compound & space group & system & theory & remark & principal value of A(⁶⁹Ga) closest to zero [MHz] & intermediate-magnitude principal value of the ⁶⁹Ga hyperfine tensor [MHz] & largest-magnitude principal value of the ⁶⁹Ga hyperfine tensor [MHz] \\
\hline
beta-gallium(III) oxide & C2/m, monoclinic & $\mathrm{Li_{i}}$-$\mathrm{C_{O}}$, charge 0, spin 1/2, on the O site with 4 Ga at a mean 2.01 Å, about C1 symmetry, nucleus: Ga with 5 O at 1.92 to 2.12 Å and 1 C at 2.23 Å, 2.23 Å from the atom with the most spin & hybrid DFT (HSE06) & this charge is never the stable one; the isotropic part lacks core polarization & 284 & 285 & 370 \\
wurtzite gallium nitride & P6$_{3}$mc, hexagonal & $\mathrm{Si_{Ga}}$-$\mathrm{Li_{Ga}}$, charge +1, spin 1, about C1 symmetry, nucleus: Ga with 4 N at 1.93 to 1.98 Å, 1.94 Å from the atom with the most spin & hybrid DFT (HSE06) & the isotropic part lacks core polarization & -56.4 & -58.8 & -60.2 \\